Computed values

HSE12 run on BaOsF6 in R-3m, No. 166, Ca substitutional on Ba (CaBa), on 1 of 4 sublattice sites finished: calculated HOMO-LUMO energy gap ΔEHL = 2.818 eV, total magnetization of the cell = 8 μ_B, maximum atom-resolved spin moment = 1.266 μ_B
HSE06 run on Zr4Sn in Imma, Y substituting for Zr (11-fold site), 12.5% Y finished: DOS near EF (about ±0.4 eV) = 0.812 states/eV per atom
r²SCAN+D3(BJ) run on Cu5Si in Cm, No. 8, neutral Si-on-Cu antisite defect (SiCu) (site 3 of 5), 36-atom simulation cell finished: DOS near EF (about ±0.4 eV) = 0.272 states/eV per atom
PBEsol run on CoNi3B2 in Fmm2, Fe substituting for Co, 16.7% Fe finished: DOS near EF (about ±0.4 eV) = 0.776 states/eV per atom, spin polarization near the Fermi level = -14.86 %, total magnetization of the cell = 4.919 μ_B, maximum atom-resolved spin moment = 1.648 μ_B
HSE06 run on ordered Zr0.25Ti0.75Zn2 in P3m1, No. 156, neutral Zn vacancy (VZn) (site 1 of 4), 36-atom simulation cell, with respect to the elemental phases (remark: doubtful: it includes the strain energy of another functional's geometry) finished: formation energy = 1.67 eV
HSE06 run on ZrHg in P4/mmm, Ti substituting for Zr, 1 in 16 finished: maximum atom-resolved spin moment = 1.516 μ_B
LDA run on SiGe2N4 in P2_1/m, No. 11, B substitutional on Ge (BGe) (site 2 of 2), on 1 of 8 sublattice sites (remark: doubtful: the moment doesn't fit the electron count, so bands are partly filled on this k-mesh) finished: total magnetization of the cell = 0.547 μ_B, maximum atom-resolved spin moment = 0.098 μ_B
AM05 run on Sc3PdAl3Si2 in P31m, No. 157, As substitutional on Si (AsSi), on 1 of 6 sublattice sites (remark: doubtful: it includes the strain energy of another functional's geometry) finished: substitutional energy = -0.19 eV
PBEsol run on PrTlTe2 in R-3m, (11-20) surface, 4.5 Å film finished: ionization potential = 4.41 eV
vdW-DF3-opt2 run on Au2CuSn3 in P6322, (11-20) surface, 11.1 Å film finished: work function = 4.56 eV
PBEsol+D3(BJ) run on In3Au2Sb3P2 in C2/m, No. 12 finished: DOS near EF (about ±0.4 eV) = 0.479 states/eV per atom
HSE06 run on Ca2Zn3Al in P6_3/mmc, No. 194, (10-10) face, d_slab = 9.6 Å finished: work function = 2.84 eV
LDA run on Ag3Te in C2/m, neutral Te interstitial, 32-atom cell, Te-rich (remark: doubtful: it includes the strain energy of another functional's geometry) finished: formation energy = 0.94 eV
LDA run on Zn7Al in P-6m2 finished: DOS near EF (about ±0.4 eV) = 0.223 states/eV per atom
PET-OMAD-S (machine-learned potential) run on La2Cu7AgSi4 in Cm, No. 8 finished: Voigt–Reuss–Hill shear modulus = 52.16 GPa, VRH Young's modulus = 135.6 GPa, highest phonon frequency at q = 0 for the cell used in the calculation = 352.8 cm⁻¹, ΔH_mix relative to LaAg4Si2 (Cmmm) and LaCu4Si2 (Cmmm) = 1.984 meV atom⁻¹, Poisson's ratio (Voigt–Reuss–Hill average) = 0.299, polycrystalline longitudinal sound velocity = 5.021 km/s
HSE06 run on Cs3Bi3S3TeSe2 in Cm, No. 8 finished: mean separation ⟨d⟩ between tellurium and its 3 closest neighbors = 3.126 Å, mean separation ⟨d⟩ between selenium and its 3 closest neighbors = 2.957 Å